DFT results

Cu/Cu(111), single adatom at an A-type step with alternating Cu and Ge edge atoms | transition-state theory on r²SCAN+rVV10 (remark: this method missed its lab check on barriers; the added element's arrangement is assumed; the prefactor is assumed, and may be tenfold off) | step-edge exchange rate per path for adatom descent at 25 °C: 3.7e+09 s⁻¹ | step-edge exchange rate per path for adatom descent at 100 °C: 1.3e+10 s⁻¹ | step-edge exchange rate per path for adatom descent at 250 °C: 5.6e+10 s⁻¹